DFT results

formula & space group & theory & magnetic moment [μB/atom] \\
\hline
L12 Pt3Pb & Pm-3m & DFT (PBEsol) & 0.00 \\
defect chalcopyrite mercury selenogallate & I$\bar{4}$, No. 82 & r2SCAN+rVV10 & 0.00 \\
Ti$_3$GeO$_8$ & I$\bar{4}$2m, No. 121 & hybrid DFT (HSE06) & 0.00 \\
BiSb (bismuth antimonide) & R3m, No. 160 & r2SCAN+rVV10 & 0.00 \\